Ru-Rh-Pt-Al compound RuRh2PtAl4 (space group #99); DFT-PBE; density of states within about 0.4 eV of the Fermi level 0.276 states/eV per atom
iron titanium sulfide (FeTi2S4) (space group #12), (001) surface plane, 15.0 Å thick film; DFT-PBEsol (remark: doubtful); density of states within about 0.2 eV of the Fermi level 0.465 states/eV per atom
cobalt nickel silicide (Co2Ni3Si10) (space group #12), neutral cobalt monovacancy, 45-atom supercell, elemental reference states; DFT (LDA) (remark: doubtful: it includes the strain energy of another functional's geometry); formation energy 3.2 eV
yttrium scandium indium nitride (YSc2In3N6) (space group #12), (100) surface plane, 13.9 Å thick film; DFT-r2SCAN; theoretical band gap 1.7 eV
titanium molybdenum nitride (Ti4MoN5) (space group #12); DFT-PBEsol; density of states within about 0.2 eV of the Fermi level 0.376 states/eV per atom; shear modulus (Hill average) 176.4 GPa; Young's modulus (Hill average) 444.7 GPa
magnesium zinc oxide (Mg2ZnO3) (space group #10), neutral antisite zinc on the magnesium sublattice (site 3 of 3), 48-atom supercell, elemental reference states; r2SCAN+rVV10 (remark: doubtful: it includes the strain energy of another functional's geometry); formation energy 2.9 eV
ordered Mg0.5Zn0.5GeO3 (space group #146), neutral magnesium monovacancy, 40-atom supercell, elemental reference states; MACE-MPA-0 (machine-learned potential); formation energy 7.6 eV
ordered AlSb0.5As0.5 (space group #115); optB88-vdW; energy of mixing from AlAs and AlSb in the F-43m structure 36.45 meV/atom
Cd3Zn3S5Se (space group #156), neutral zinc monovacancy (next to 3 S and 1 Se), 36-atom supercell, elemental reference states; PBE+D3 (remark: doubtful: it includes the strain energy of another functional's geometry); formation energy 3.9 eV
SnSi5C6 (space group #156), neutral silicon monovacancy (site 3 of 5), 48-atom supercell, elemental reference states; DFT-r2SCAN (remark: doubtful: it includes the strain energy of another functional's geometry); formation energy 6.9 eV
indium sulfide (InS) (space group #194), two-dimensional crystal, 3-layer; PET-MAD-S 1.6+D3(BJ) (machine-learned potential); cleavage energy 0.3 J/m2
zirconium aluminum oxide (Zr10Al6O) (space group #162), neutral zirconium monovacancy (site 2 of 3), 34-atom host supercell; DFT-r2SCAN; density of states within about 0.4 eV of the Fermi level 0.858 states/eV per atom